Calculated properties

1. SnO$_2$ in #87, +1.6% uniaxial strain along [001]: PBE strain energy 2.634 meV per atom, σ (uniaxial, tension positive) 3.435 GPa
2. beta-Si3N4 in P63/m, +1% uniaxial strain along [11-20]: PET-MAD-S 1.6 (machine-learned potential) strain energy 0.998 meV per atom, σ (uniaxial, tension positive) 3.097 GPa